First-principles data

| formula | space group | system | method | remark | result |
|---|---|---|---|---|---|
| diffusion of the interstitial B in bulk tetragonal WSi2 | - | - | RPBE | the same calculation in r2SCAN missed its lab check | E_m 1.38 eV |
| TaN | P-6m2 | Mn migration by the interstitial mechanism | RPBE on r2SCAN geometries | not checked against measurements | barrier to migration parallel to the (001) plane 3.24 eV; upper-bound activation energy for migration in three dimensions 3.49 eV; solution energy at the highest saddle point, relative to bulk Mn 10.68 eV |
| ruthenium monosilicide | Pm-3m, cubic | Fe(i) migration | PBEsol on r2SCAN geometries | not checked against measurements | migration barrier in all three dimensions 0.23 eV; solution energy at the highest saddle point, relative to bulk Fe 5.91 eV |
| tungsten monocarbide | P-6m2, hexagonal | germanium diffusing by the vacancy mechanism, on the C sublattice, in a pair with one C vacancy | PBEsol on r2SCAN geometries | not checked against measurements; activation energies built on it missed their lab check | barrier to migration parallel to the (001) plane 3.55 eV; upper-bound activation energy for migration in three dimensions 6.13 eV; E_saddle,max (solute hops) − E_min (solute–vacancy pair) 3.06 eV |